Calculated properties

amorphous Ga2O3, Ga atom (bonded to 5 O; 3.75 Å from the defect) at an O vacancy (charge 0; the missing O was bonded to 3 Ga; nearest metals Ga at 1.3 Å, Ga at 1.7 Å, Ga at 3.0 Å, Ga at 3.2 Å and Ga at 3.3 Å)
functional: r2SCAN
remark: not checked against measurements; a learned potential made the glass; includes a lasting rearrangement of the glass; with the core hole its sign may differ
initial-state gallium 1s core-electron binding energy minus its mean value in the film without defects: 0.47 eV
initial-state Ga 1s core-level shift (CLS) from the same atom's binding energy in the pristine structure: 0.45 eV

WCl6 adsorbed on bare Rh(111), coverage 1.01 per nm², intact
functional: rev-vdW-DF2
remark: the same calculation in r2SCAN+rVV10 missed its lab check; at best metastable, as a reacted form is lower in r2SCAN+rVV10
adsorbate binding energy Eb (more negative = stronger binding): -2.94 eV

cleavage of the MoH(CO)4–CO bond in gas-phase MoH(CO)5
functional: r²SCAN-D4//ωB97X-D3(BJ)
remark: not checked against measurements
bond dissociation energy (BDE) at 0 K: 1.55 eV

low quartz (silica), Pt on the Si site, charge 0, spin 1, about C2 symmetry, nucleus: Pt with 4 O at 1.87 to 1.89 Å, part of the defect and with the most spin
functional: HSE06
atomic spin population (Voronoi partitioning): 1.028 electrons
net s-electron spin within the atom's projector augmented-wave sphere: 0.002 electrons
p contribution to the site's PAW-sphere spin magnetisation: 0.013 electrons
d contribution to the site's PAW-sphere spin magnetisation: 0.954 electrons

Si(100)-(2×1), with one H on each dimer atom, S atom (in COS; bonded to C, and to Si of the surface) of reacted COS (inserted into a surface Si-Si bond), coverage 0.85 per nm²
functional: r²SCAN ΔSCF on r²SCAN+rVV10 geometries
remark: its lab check passed, but had no case like this; other products may be lower
EB(S 2p3/2) (adsorbate-free surface E_vac = 0, calibrated to one experimental line): 166.78 eV

W in place of one Mo atom 5.2 Å below the Mo(111) surface
functional: RPBE on rescaled rev-vdW-DF2 geometries
remark: the same calculation in rev-vdW-DF2 missed its lab check on pure metals
substitution energy of W for Mo relative to bulk W and bulk Mo: 0.02 eV

gaseous Sn(tBu)(NMe2)⁻, doublet, anion of: (tert-butyl)(dimethylamido)tin
functional: ωB97X-D3(BJ)
ZPE: 5.445 eV

ZrO2 [Pca21], interstitial Pt
functional: r2SCAN
remark: this charge state isn't settled
nearest-neighbor Pt-O distance (charge state +5): 1.97 Å
nearest-neighbor Pt-O distance (charge state +4): 1.98 Å
nearest-neighbor Pt-O distance (charge state 0): 1.95 Å
nearest-neighbor Pt-Zr distance (charge state -4): 2.41 Å

monoclinic (P21/c) HfO2 with Al on 6.25% of the cation sites and compensating vacancies on 1.56% of the O sites, clamped to the polar phase's (001) plane at +3% biaxial strain, in its own lowest orientation, one quasi-random Hf30Al2O63 cell
functional: r²SCAN+rVV10
remark: not checked against measurements
shortest lattice parameter of the pseudocubic cell: 5.064 Å
intermediate pseudocubic lattice parameter: 5.148 Å
longest edge of the pseudocubic cell: 5.379 Å

baddeleyite-type hafnium oxide, P on the Hf site, spin magnetic moments of 1 and 0 μB in charge states 0 and -1, respectively
functional: DD-r²SCAN
remark: one charge is never the lowest (negative U); the host also self-traps holes; such barriers missed their lab check, and real ones can be far lower
classical barrier for hole capture at charge state -1 (configuration-coordinate diagram): 0.98 eV
Marcus barrier for valence-band hole capture by the -1 charge state: 0.60 eV

AlF3 bulk [R-3c], etch reaction AlF3(s) + HBr(g) → AlF2Br(g) + HF(g)
functional: r²SCAN+rVV10
overall reaction energy, normalized per atom removed: 3.65 eV

chlorine-modified α-Al2O3(0001) (5.1 O/nm² of the bare surface replaced, each by 2 Cl), cell area 1.37 nm²
functional: r²SCAN+rVV10
remark: a rebuilt layer, which a real surface needn't reach
⟨q_Bader⟩, added Cl, CN_Al = 1: -0.82 e
d_Cl-Al (avg.), added Cl bound to 1 Al: 2.090 Å

gas-phase reaction Si(CH3)3(NHSi(CH3)3) + Si(OH)(CH3)(OSiH3)2 → Si(CH3)(OSiH3)2(OSi(CH3)3) + Si(CH3)3(NH2), second reactant: a molecular model of a silanol beside a methyl; surface modeled: a low-k organosilicate
functional: ωB97X-D3(BJ)
ΔS of reaction at 1 bar and 298 K: -11.5 J/(mol K)
ΔZPE_rxn: 2.4 kJ mol⁻¹

amorphous InGaZnO4, O atom (bonded to 2 In and 1 Ga; 2.89 Å from the defect) at interstitial H (charge -1; as a hydroxyl; nearest metals Ga at 2.3 Å, Ga at 2.5 Å, Zn at 2.8 Å, In at 2.9 Å and In at 3.0 Å)
functional: r2SCAN
remark: not checked against measurements; a learned potential made the glass; it may ionize in a larger cell; metals trap two of the electrons, and in HSE06 such forms are almost never as stable as charge +1; includes a lasting rearrangement of the glass; without the cell's charged background, about 0.2 eV higher per unit of positive charge; with the core hole its sign may differ
initial-state oxygen 1s core-electron binding energy minus its mean value in the film without defects: -0.57 eV
initial-state O 1s core-level shift (CLS) from the same atom's binding energy in the pristine structure: -0.04 eV

gas-phase dissociative ionization e⁻ + Si(NEt2)(OMe)2 → Si(OMe)2 + NEt2⁺ (rearranged) + 2 e⁻
functional: PBE0-D3(BJ)//ωB97X-D3(BJ)
remark: not checked against measurements
thermodynamic threshold (T = 0 K): 7.10 eV

4H-SiC [P63mc], Ni on Si's site, on the hexagonal site of Si, net spin 3 μB at charge -1 and 2 μB at charge -2
functional: HISS
remark: such values missed their lab check
relaxation energy in charge state -1, from the equilibrium geometry of charge state -2: 0.33 eV
Huang–Rhys factor for lattice relaxation after the charge-state change -2 → -1, evaluated in charge state -1: 4.3
effective phonon energy at charge -1, -1/-2 configuration coordinate: 69 meV
relaxation energy in charge state -2, from the equilibrium geometry of charge state -1: 0.34 eV
Huang–Rhys factor for lattice relaxation after the charge-state change -1 → -2, evaluated in charge state -2: 4.3
effective phonon energy at charge -2, -1/-2 configuration coordinate: 70 meV

a-Si3N4 with 4.3 NH2/nm² and 4.3 NH/nm², reaction N-H* + Ru(tmm)(CO)3 → N-Ru(CO)3(tmm·H)* (Ru(tmm)(CO)3 = tricarbonyl(trimethylenemethane)ruthenium) at a full inhibitor layer of butanoic acid (bound by nPrCOOH + NH2* → C4H7O2* + NH3; 4.3 per nm²), less one molecule per cell,, 10 Pa gas pressure, 1.16 nm² cell
functional: transition-state theory on r²SCAN+rVV10
remark: not checked against measurements; its edge-sharing tetrahedra may be unusually reactive; no saddle was found; one patch of a glass that a learned potential made; the product can fall back, so it assumes a further step that takes 1 s; the products lie above the transition state; the slab has a lower form; with estimated vibrations
log10 of the net rate per site in s⁻¹ at 150 °C, for this reaction in the absence of competing ones: -29.2
log10 of the net rate per site in s⁻¹ at 250 °C, for this reaction in the absence of competing ones: -26.2
log10 of the net rate per site in s⁻¹ at 350 °C, for this reaction in the absence of competing ones: -24.2

FSG dielectric (SiOF) with [F] = 7 at.% (Si36F8O68), reaction Si-F + HBr → Si-Br + HF of one molecule with one Si-F bond, attack at Si bearing 1 F and 3 O, leaving F attached to 1 Si, at one 1.58 Å bond selected for a low-energy TS
functional: transition-state theory on r²SCAN+rVV10
remark: not checked against measurements; the glass is a bond-switching model; no tunnelling or back reaction
log10 prefactor (s⁻¹, incl. ZPE term, 900 °C): 11.6

gaseous BO2, name: boron dioxide
functional: ωB97M-V without VV10//ωB97X-D3(BJ)
molecular dipole moment: 0.01 D

2H-WSe2 [P63/mmc], Sn on W's site
functional: HSE06
nearest-neighbor Sn-Se distance (charge state +1): 2.63 Å
Sn displacement from the ideal lattice site, charge state +1: 0.10 Å
nearest-neighbor Sn-Se distance (charge state 0): 2.63 Å
Sn displacement from the ideal lattice site, charge state 0: 0.06 Å
nearest-neighbor Sn-Se distance (charge state -1): 2.60 Å
Sn displacement from the ideal lattice site, charge state -1: 0.17 Å

InF3(01-12), reaction InH* + F* + SiH4(g) → InH2* + SiH3F(g) at a top In atom (originally bonded to 6 F), 1.17 nm² cell
functional: RPBE//r²SCAN+rVV10
remark: not checked against measurements; a state may be metastable
reaction energy of ligand uptake: -0.45 eV

gas-phase ion-pair formation e⁻ + MoEtCl4 → MoEtCl3⁺ (rearranged) + Cl⁻ + e⁻
functional: ωB97M-V//ωB97X-D3(BJ)
remark: not checked against measurements
thermodynamic threshold (T = 0 K): 6.70 eV

initially clean Al(110) after adsorption of 2.2 F atoms per nm², reaction HF(g) → F(surface) + 1/2 H2(g), cell area 0.90 nm²
functional: RPBE//r²SCAN+rVV10
remark: r2SCAN+rVV10 missed its lab check
mean ΔE_rxn from zero up to this coverage: -1.43 eV

zinc oxide, F–N complex (F_O–N_O), charge 0, Cs symmetry, local vibrational mode: the 2nd highest of 4
functional: r2SCAN
proportion of the vibrational mode's kinetic energy localised on the nitrogen of the defect: 0.84
greater of the fractional contributions to the mode kinetic energy from the 2 Zn neighbours 1.91 Å away from the N of the defect: 0.04
mode KE fraction on one Zn at 1.91 Å from defect N (lower of 2 values): 0.04
angle between the c axis and the displacement of the defect N atom: 89 deg

Si at the Ru(0001)/TiN(111) coincidence interface with Ti-terminated TiN, areal solute density 1/1.01 nm⁻², commensurate 16:13 surface cells, θ = 13.9°, ε(TiN) = 0.3%, 0.3%
functional: r2SCAN
remark: this method missed its lab check; an idealized interface, with no sites tried inside the TiN; the conductor would break within itself first
free-surface minus interface segregation energy per solute atom (Rice-Wang, negative = embrittling), with the solute on the Ru fracture surface: -0.55 eV
W_sep(segregated) − W_sep(clean), solute on the Ru free surface: -0.09 J/m²

gas-phase reaction Ga(allyl)Cl2 → GaCl2 + allyl
functional: a collision-limit estimate on CCSD(T)//PBE0-D3(BJ)
remark: not checked against measurements; the program warned about an electronic state
common logarithm of an upper bound on the high-pressure-limit rate constant in s⁻¹ at 200 °C: -9.7
common logarithm of an upper bound on the high-pressure-limit rate constant in s⁻¹ at 300 °C: -4.8
common logarithm of an upper bound on the high-pressure-limit rate constant in s⁻¹ at 400 °C: -1.4

gallium phosphide, P interstitial, ground-state configuration in each charge state
functional: HSE06
remark: it may have changed its form; a charge isn't stable at this strain; not checked against measurements
defect level (0/-1) above Ev with +2% biaxial strain in the (001) plane, in the energetically preferred orientation: 1.047 eV

amorphous In-Ga-Zn oxide (In:Ga:Zn = 1:2:1), O atom (of those within 4 Å) whose 1s level changes most at an O vacancy (charge 0)
functional: r²SCAN with a full core hole
remark: such values missed their lab check; a learned potential made the glass; some sites include a lasting rearrangement of the glass
16-site mean of the normalised first moment M1/M0 of the O K-edge XAS (528–548 eV integration window, 1 eV broadening, calibrated against the measured ZnO peak): 538.62 eV
spectral centre of mass of the O K-edge absorption (528 to 548 eV, 1 eV smearing, calibrated using the measured peak of ZnO, minimum among 16 sites): 538.01 eV
centre of gravity of the oxygen K-edge X-ray absorption from 528 to 548 eV, with 1 eV broadening and the energy scale set by the measured ZnO peak, largest of 16 site values: 539.01 eV
1σ of the O K-edge XANES centroid (N = 16 sites): 0.26 eV
normalized first moment of the O K-edge XAS (528 to 548 eV, 1 eV broadening, aligned to the measured ZnO peak), averaged across the 4 sites with bonds to 2 Ga and 1 Zn: 538.83 eV
E_centroid (O K-edge XAS, 528–548 eV, 1 eV broadening, calibrated to expt. ZnO peak, avg. of the 4 sites bonded to 1 In + 1 Ga + 1 Zn): 538.60 eV

GaN(0001) after 1.9 HCl per nm² adsorb on a surface having three Ga–OH and one Ga–H2O per four top-layer Ga atoms, cell area 1.05 nm²
functional: r²SCAN+rVV10
remark: a rebuilt layer, which a real surface needn't reach; the polar slab has an unscreened field; the starting surface has a lower form
q_Ga from Bader analysis before modification, averaged over surface Ga that will bond to 1 added Cl: 1.74 e
Q_Bader (mean, after modification) of surface Ga bonded to 1 added Cl: 1.67 e
mean d(Ga–N) of intact back bonds, pre-modification, surface Ga receiving 1 added Cl: 1.948 Å
average backbond length to N after the modification for surface Ga bound to 1 of the added Cl (intact backbonds only): 1.936 Å

the gas-phase reaction PCl3 + NH3 → PCl2(NH2) + HCl
functional: PBE0-D3(BJ)
remark: not checked against measurements
molar enthalpy of reaction, Δ_rH_m, at 298 K: -0.2 kJ mol⁻¹
reaction entropy ΔSr (298 K, 1 bar): 9 J/(mol K)

an isolated pair of neutral Si and Ar atoms, lowest electronic state found, relative to the separate atoms
functional: scalar-relativistic LDA
remark: not checked against measurements
energy relative to the separated atoms at R = 1.6 Å: 5.898 eV
energy relative to the separated atoms at R = 1.8 Å: 2.396 eV
energy relative to the separated atoms at R = 2 Å: 0.855 eV
energy relative to the separated atoms at R = 2.2 Å: 0.172 eV
energy relative to the separated atoms at R = 2.4 Å: -0.113 eV
energy relative to the separated atoms at R = 2.6 Å: -0.208 eV

non-crystalline SiO2 with 1 mol of OH per 6 mol of Si (simulation cell Si36O75H6), one HF molecule, diffusion bottleneck of a single cell, in an Si9O9 ring, centered 2.14 Å from the closest atom of the guest-free glass, closest contact d(H–O) = 1.54 Å
functional: transition-state theory on r²SCAN+rVV10
remark: not checked against measurements; the glass is a bond-switching model; may hold only below about 10^1 Pa; uncertain by an order of magnitude or more; a real film may be far more permeable
log₁₀[P/(mol m⁻¹ s⁻¹ Pa⁻¹)] (that cell, dilute gas, 25 °C): -20.4